r²SCAN on HSE06 geometries run on diamond cubic Si (Fd-3m), interstitial Nb, charge +2, spin 3/2, about Td symmetry, nucleus: Si with 4 Si at 2.36 Å, 9.73 Å from the atom with the most spin, mean of 12 alike (remark: sensitive to the k-mesh) finished: local spin population from Voronoi analysis = 0.004 electrons
DD-PBE0 on HSE06 geometries run on 4H-SiC, O–N complex (Oᵢ–Nᵢ), 4H polytype, charge 0, spin 1/2, about Cs symmetry, nucleus: Si with 4 C at 1.84 to 1.89 Å, 2.67 Å from the atom with the most spin, mean of 2 alike (remark: this charge is never the stable one) finished: local spin population from Voronoi analysis = 0.067 electrons
DD-PBE0 on HSE06 geometries run on HfO2 (Pca21), C on O's site, charge +3, spin 1/2, on the O site with 4 Hf at a mean 2.18 Å, about C1 symmetry, nucleus: Hf with 6 O at 2.05 to 2.18 Å and 1 C at 2.35 Å, 2.35 Å from the atom with the most spin (remark: the electron may be partly the host's own) finished: local spin population from Voronoi analysis = 0.056 electrons
DD-PBE0 on HSE06 geometries run on quartz (SiO₂) (P3₂21), N–Al complex (N_O–Al_Si), charge +1, spin 1/2, about C1 symmetry, nucleus: Si with 3 O at 1.59 to 1.63 Å and 1 N at 1.82 Å, 1.82 Å from the atom with the most spin finished: local spin population from Voronoi analysis = 0.006 electrons
r²SCAN on HSE06 geometries run on β-Si₃N₄ (P6₃/m), O–vacancy complex (Oᵢ–V_Si), charge +3, spin 1/2, about C1 symmetry, nucleus: Si with 4 N at 1.71 to 1.89 Å, 2.91 Å from the atom with the most spin finished: local spin population from Voronoi analysis = 0.011 electrons